B2GP-PLYP-D3(BJ)//ωB97X-D3(BJ) gives the gas-phase ion-pair formation e⁻ + BH2F → BH2⁺ + F⁻ + e⁻ (remark: not checked against measurements) a thermochemical threshold at 0 K of 12.06 eV.
HSE06 on r2SCAN geometries gives an O atom (bonded to 3 In; 3.06 Å from the defect) at an O vacancy (charge +2; the missing O was bonded to 1 In and 2 Zn; nearest metals In at 2.4 Å, Zn at 2.4 Å, Zn at 2.7 Å, In at 3.6 Å and In at 3.7 Å) in non-crystalline In-Zn oxide of metal composition In:Zn = 5:1 (remark: such values missed their lab check; a learned potential made the glass) a nuclear quadrupole coupling constant C_Q of ¹⁷O of 5.87 MHz.
hybrid DFT (HSE06) gives a H_i center in zinc-blende GaAs in F-43m, no. 216 (charge 0, spin 1/2, about C3v symmetry, nucleus: As with 4 Ga at 2.44 to 2.45 Å, 8.54 Å from the atom with the most spin, mean of 3 alike) (remark: this charge is never the stable one; the isotropic part lacks core polarization; in a test radical the isotropic part was over 25% off the all-electron value) a ⁷⁵As hyperfine principal component A_1 (ordered by increasing magnitude) of 41.0 MHz, an intermediate-magnitude principal value of the ⁷⁵As hyperfine tensor of 41.8 MHz and an arsenic-75 hyperfine tensor eigenvalue with the largest absolute value of 49.9 MHz.
r2SCAN+rVV10 gives the etch step *RuO + *F → RuOF(g) (the Ru is an adatom, and takes F from the terrace) on Ru(0001) with 8.9×10¹⁴ F/cm² on its terrace (1.01 nm² cell) (remark: a structure isn't fully relaxed) a transition-state Bader charge of the reacting F atom of -0.64 e.
PBEsol on r2SCAN geometries predicts that Tl_Al at the (10-10) IDB* inversion domain boundary in AlN in P6_3mc, no. 186 (charge 0) (remark: not checked against measurements) has an E_seg at the site nearest the fault plane, negative for binding of 0.078 eV and an E_seg at the most stable site near the fault, negative for binding of -0.005 eV.
DFT-PBEsol gives a N_i center in Al3Nb in I4/mmm, no. 139 (D022 structure) (remark: not checked against measurements) a ΔE_f relative to the most stable N site (Al-rich limit set by E_f = 0 for a native defect) of 1.16 eV, a ΔE_f relative to the most stable N site (Nb-rich limit set by E_f = 0 for a native defect) of 0.00 eV and a defect formation energy relative to the lowest-energy N site, with chemical potentials halfway between their extremes of 0.00 eV.
transition-state theory on ωB97M-V//PBE0-D3(BJ) gives the gas-phase reaction PbH2 → Pb + H2 (remark: not checked against measurements; the products need a change of spin) a base-10 logarithm of the high-pressure limiting rate constant (in s⁻¹) at 200 °C of 2.4, a base-10 logarithm of the high-pressure limiting rate constant (in s⁻¹) at 300 °C of 4.3 and a base-10 logarithm of the high-pressure limiting rate constant (in s⁻¹) at 400 °C of 5.6.
ωB97M(2)//PBE0-D3(BJ) gives the gas-phase reaction SiCl3(NEt2) → SiHCl3 + EtN=CHMe (remark: not checked against measurements) a ΔH_298K for the reaction of 150.7 kJ mol⁻¹.
r2SCAN + harmonic transition-state theory gives trivalent Ge center back-bonded to two Ge atoms and one O atom near the Ge(001)/GeO2 interface (0.9 Å into the Ge from interface 1, total charge 0, reaction: Ge-H + H′2 → Ge-H′ + HH′) (remark: one path at one site in one model; an end point may not be fully relaxed; more than one step, with one saddle converged; the path dips below its end; only H's modes are counted; no tunnelling; not checked against measurements) a k_H/k_D for the reverse reaction at 125 °C of 2.7 and a k_H/k_D for the reverse reaction at 400 °C of 2.3.
PBE0-D3(BJ)/SMD//B3LYP-D4 predicts that the aqueous oxidation of the Si-Si bond of SiH2(OH)-Si(SiH3)2GeH3 (a cluster model of SiGe) by peracetic acid (3 further explicit waters, etchant at 1 mol/L, multistep oxidation) (remark: this method missed its lab check) has a ΔG‡(25 °C, largest rise from reactants or any earlier minimum) of 81.4 kJ mol⁻¹ and a log10 of the Eyring rate constant per bond (s⁻¹) at 25 °C and 1 M etchant of -1.5.
hybrid DFT (HSE06) predicts that the V_O-F_O complex in C-type Sc2O3 (in its lowest form at each charge) (remark: the supercell may bias an open shell's anisotropy; not checked against measurements) has a change in defect formation energy at -1.5% volumetric strain under hydrostatic deformation, charge state 0 of 42 meV, a change in defect formation energy at +1.5% volumetric strain under hydrostatic deformation, charge state 0 of -50 meV, a ΔE_f at -2% biaxial strain in the (001) plane, lowest-energy defect orientation, q = 0 of -27 meV, a ΔE_f at +2% biaxial strain in the (001) plane, lowest-energy defect orientation, q = 0 of -144 meV, a formation energy at -1% strain under [110] uniaxial stress relative to the unstrained crystal, charge state 0, energetically most favourable orientation of -16 meV and a formation energy at +1% strain under [110] uniaxial stress relative to the unstrained crystal, charge state 0, energetically most favourable orientation of -34 meV.
r2SCAN on HSE06 geometries gives a C_N center in beta-Si3N4 (charge 0, spin 1/2, on the N site with 3 Si at a mean 1.73 Å, about C3h symmetry, nucleus: Si with 4 N at 1.73 Å, 4.32 Å from the atom with the most spin, mean of 6 alike) an atomic spin population (Voronoi partitioning) of 0.001 electrons.
B3LYP-D4/C-PCM gives the aqueous etch step in which acetic acid breaks the Si-O bond of the SiO2 model cluster Si(OSiH3)F2-OSiH3 (3 further explicit waters, etchant at 1 mol/L, associative path) (remark: this method missed its lab check) a free energy rise between the two structures that determine the ωB97M-V barrier (25 °C) of 86.1 kJ mol⁻¹.
r2SCAN+rVV10 on rev-vdW-DF2 geometries gives an ordered monolayer of the sulfonic acid C8H18O3S (R-SO3H → RSO3* + ½ H2, R = octyl) on clean Co(0001) single-crystal surface (4.76 molecules per nm², 1 per cell) (remark: this kind of calculation missed its lab check; such changes were mostly too negative) a work function change upon coating of -0.80 eV.
B3LYP-D4/C-PCM with no outer waters predicts that aqueous [Ru(C7H4O3)(H2O)4]⁺ (octahedral, doublet, ligand bound by 1 carboxyl O and 1 phenolic O; ligand, in any protonation state: salicylate) has a largest harmonic wavenumber of 3800 cm-1.
scalar-relativistic r2SCAN gives an isolated neutral Ga–Os atom pair (lowest electronic state found, spin-unrestricted) a mean-square total spin ⟨S²⟩ at a distance of 0.8 Å of 0.76, a mean-square total spin ⟨S²⟩ at a distance of 0.9 Å of 0.76, a mean-square total spin ⟨S²⟩ at a distance of 1 Å of 0.76, a mean-square total spin ⟨S²⟩ at a distance of 1.1 Å of 0.76, a mean-square total spin ⟨S²⟩ at a distance of 1.2 Å of 0.76 and a mean-square total spin ⟨S²⟩ at a distance of 1.3 Å of 0.76.
HSE06 on r2SCAN geometries predicts that an O atom (bonded to 3 Ga; 3.47 Å from the defect) at an O vacancy (charge +2; the missing O was bonded to 3 Ga; nearest metals Ga at 2.2 Å, Ga at 2.4 Å, Ga at 2.7 Å, Ga at 3.4 Å and Ga at 3.5 Å) in non-crystalline Ga2O3 (remark: such values missed their lab check; a learned potential made the glass) has a nuclear quadrupole coupling constant C_Q of ¹⁷O of 6.26 MHz.
r2SCAN+rVV10 gives H2 adsorbed on a full inhibitor layer of HCOOH (bound by HCOOH + OH* → CHO2* + H2O; 4.5 per nm²) on amorphous Al2O3 with 7.2 OH/nm² (1.11 nm² cell) (remark: one patch of a glass that a learned potential made; the slab has a lower form) a shortest H–O distance between the molecule and the surface (H in the molecule, O in the surface) of 2.56 angstrom and a net Bader charge of the adsorbed molecule of 0.00 e.
ωB97X-D3(BJ) gives the gas-phase reaction RuO4 + cyclo[NHSiH2NHSiH2] → RuO3(cyclo[NSiH2NHSiH2])(OH) (second reactant: a molecular model of a silazane ring of two Si; surface modeled: silicon nitride) (remark: a species has a lower, rearranged form) an interatomic distance of the former H–N bond in the product of 3.29 angstrom, a Mayer bond index for the cleaved H-N bond in the product of 0.00, a distance between the newly bonded Ru and N atoms in the product of 1.96 angstrom, a product Mayer bond order for the newly created Ru–N bond of 0.94, a distance between the newly bonded H and O atoms in the product of 0.97 angstrom and a product Mayer bond order for the newly created H–O bond of 0.93.
hybrid DFT (HSE06) predicts that C replacing O in the Pt(111)/m-HfO2(010)/Pt(111) MIM stack (1.3 Å from the electrode's outer plane at interface 1, at a site bonded to 2 Hf + 1 Pt, 9.4×10¹³ per cm²) (remark: one site in one model; the defect moves or rebonds away from this site; run without spin; not checked against measurements) has a defect formation energy (DFE) at the electrode's E_F, w.r.t. C(graphite) and molecular O2 of 3.11 eV.
optB88-vdW//rev-vdW-DF2 gives Mo(NH)* dissociation to MoN* and H* on the Mo/N termination of β-Mo2N(001) (remark: this method puts whole depositions too far uphill; the program warned about an electronic state) a surface reaction energy ΔE, each adsorbate in its own cell of -0.19 eV.
PBEsol on HSE06 geometries predicts that Si on Hf's site in HfZrO4 in Pc (polar orthorhombic phase, Hf and Zr in alternate (001) planes, charge +1, spin 1/2, about C1 symmetry, nucleus: O with 1 Hf at 2.04 Å, 1 Zr at 2.14 Å and 1 O at 2.31 Å, with the most spin) has a Fermi contact hyperfine coupling a_iso of ¹⁷O of -23.4 MHz, an axial component of the ¹⁷O hyperfine tensor, (A∥ − A_iso)/2 of -87.3 MHz, an eQV_zz/h at the ¹⁷O nucleus of -9.02 MHz and an atomic spin population (Voronoi partitioning) of 0.580 electrons.
LAK on r2SCAN geometries gives a Ga atom (bonded to 4 O and 1 H; to 5 O without the defect; 1.75 Å from the defect) at an O vacancy holding two H (charge 0; as two H on metals; the missing O was bonded to 2 In, 1 Ga and 1 Zn; nearest metals Ga at 2.2 Å, Zn at 2.2 Å, In at 2.2 Å, In at 2.3 Å and In at 3.6 Å) in amorphous In-Ga-Zn oxide (In:Ga:Zn = 10:1:1) (remark: such values missed their lab check; a learned potential made the glass) a ⁷¹Ga NMR quadrupolar coupling parameter C_Q of 14.2 MHz.
LC-ωPBE-D3(BJ)/SMD//B3LYP-D4 gives water attack on the SiN_x model cluster Si(OH)3-NHSi(OH)3 in the aqueous phase with rupture of the Si–N bond (3 further explicit waters, in pure water, associative path) (remark: this method missed its lab check; ωB97M-V's Si-N barriers are far below those from measured etch rates) a ΔG‡(25 °C, largest rise from reactants or any earlier minimum) of 69.8 kJ mol⁻¹ and a log10 of the reaction rate per bond in 1/s from the Eyring equation for pure water at 25 °C of 0.6.